Calculated properties

## CaPtZn2 (Cmcm, no. 63)
r2SCAN results
reflectivity at 450 nm: 54 %
reflectivity at 550 nm: 65 %
reflectivity at 633 nm: 68 %
reflectivity at 650 nm: 68 %

## VCrB (Cmcm, no. 63)
r2SCAN results
reflectivity at 450 nm: 54 %
reflectivity at 550 nm: 58 %
reflectivity at 633 nm: 59 %
reflectivity at 650 nm: 59 %